Computed values

LiVO₂(OH)₂ (space group Fdd2, orthorhombic), no spin
functional: r2SCAN
density: 2.76 g/cc
E_coh per atom: 4.69 eV atom⁻¹

Eu₂H₃I (space group P-3m1, trigonal)
functional: r2SCAN
volume per atom: 18 Å^3/atom